digallium triselenide (space group C2/m)
functional: r2SCAN+D4
total magnetic moment per atom: 0.00 Bohr magnetons per atom

AgLaPb (space group P6_3mc)
functional: r2SCAN meta-GGA
atomic volume: 27.6 Å3/atom

CaLaO(BO3) (space group Pmm2)
functional: HSE06 hybrid DFT
calculated minimum direct band gap: 3.13 eV

AuCaPd (space group Pnma)
functional: r2SCAN meta-GGA
atomic volume: 21.3 Å3/atom

Hg3Tl (space group Pm-3m)
functional: DFT (PBEsol)
density: 13.31 g/cm3
total density of states (TDOS) at E_F: 0.26 per eV per atom

CMg2N4Sn (space group P-3m1)
functional: r2SCAN, averaged at 300 K
⟨m_h*⟩: 1.27 m₀

CsWAsO6 (space group P312)
functional: r2SCAN meta-GGA
total magnetic moment per atom: 0.00 Bohr magnetons per atom

F12Hg3Rb2Sn2 (space group C2/m)
functional: r2SCAN+rVV10
density: 6.34 g/cm3
crystal binding energy relative to isolated atoms: 3.59 eV atom⁻¹

beta-K2SO4-type cesium selenate
functional: r2SCAN+rVV10
total magnetic moment per atom: 0.00 Bohr magnetons per atom

Li2MgB2 (space group P-6m2)
functional: r2SCAN meta-GGA
formation energy from the elements: -0.15 eV atom⁻¹

Cd2ISr2 (space group P6_3/mmc)
functional: r2SCAN+rVV10
atomic volume: 35.5 Å3/atom

C2O2Tl (space group C2/m)
functional: r2SCAN meta-GGA
total magnetic moment per atom: 0.00 Bohr magnetons per atom

Ag3Hf2Lu2Ta (space group P4/mmm), wavelength: 633, thickness: 10
functional: r2SCAN meta-GGA
lowest plasma energy ħω_p over all polarisations: 3.06 eV
R(633 nm): 56 %
plasmonic quality factor −ε_1/ε_2 at 633 nm: 0.46
lightness L*: 76
redness (a*): 0.00
b*: 11

O13Re2Sb4 (space group P2_1/c)
functional: r2SCAN+rVV10
formation energy from the elements: -1.56 eV atom⁻¹

NaAcS2 (space group R-3m), no spin
functional: r2SCAN meta-GGA
formation energy from the elements: -2.08 eV atom⁻¹

germanium monotelluride (space group Pnma)
functional: r2SCAN+rVV10, averaged at 300 K
⟨m_h*⟩: 0.27 m₀
experiment: GeTe (R3m): hole mass 0.3 m_e (2e+20 carriers per cm³, density-of-states)

Mg2PtSr (space group Cmcm)
functional: r2SCAN meta-GGA
frequency of the highest optical mode at q = 0 neglecting LO–TO splitting: 272 cm⁻¹
minimum optical vibrational frequency: 54 cm⁻¹
vibrational frequency of strontium moving in phase with its own copies: 98 cm⁻¹

B4HoSc (space group P6/mmm)
functional: r2SCAN meta-GGA
bulk resistivity at room temperature: 12.5 μΩ·cm

CdGaPS (space group R3m)
functional: r2SCAN meta-GGA
calculated Kane energy at the minimum direct band gap: 8.44 eV

BaPb2I6 (space group P-31m)
functional: HSE06 hybrid DFT
calculated minimum direct band gap: 3.50 eV

ordered K0.5Na0.5AsH2 (space group C2)
functional: r2SCAN+rVV10
pressure coefficient of the mean refractive index: 45.98 10⁻³ per GPa
stress-optical constant C_max: 49.2 per TPa
maximum M_2 (longitudinal acoustic mode): 112.34 10⁻¹⁵ s³/kg
maximum n⁷p²/(ρv) for Brillouin scattering: 788 10⁻⁹ m² s/kg

RuY3 (space group Pnma)
functional: r2SCAN meta-GGA
atomic volume: 26.9 Å3/atom

zinc-blende magnesium selenide
functional: r2SCAN+rVV10
effective mass of the large electron polaron: 0.241 m₀
effective mass of the large hole polaron: 1.988 m₀
electron Fröhlich coupling constant α: 0.70
Fröhlich polaron binding energy for electrons: 30.1 meV
Fröhlich α_h: 1.82
Fröhlich polaron binding energy for holes: 79.8 meV

Cu4RbS3 (space group P4/mmm)
functional: r2SCAN meta-GGA
electrical resistivity due to phonon scattering at 300 K along the least resistive direction: 61.24 μΩ·cm